With SevenNet-l3i5 (machine-learned potential), we obtain for intermetallic MoPt2Ni [P4/mmm, #123] a ΔE_f of -0.2 eV atom⁻¹. With DFT-r2SCAN, we obtain for AgF2H [P63/mmc, #194] a volume per atom of 14 Å³/atom. Calculations on Sn3S2Se2Te2 [P3m1] with BEEF-vdW yield a DOS near E_F (about ±0.2 eV) of 0.315 states/eV per atom. With DFT-HSE06, we obtain for K5AuI4 [C2/m] a calculated direct gap E_g,dir of 3.935 eV.